Computed values

Sn4SSe2Te (Pm) | rev-vdW-DF2 | hole eff. mass (directional harmonic avg.) 0.252 m0
ScIn3B2N6 (Cm) | SCAN | hole eff. mass (directional harmonic avg.) 0.360 m0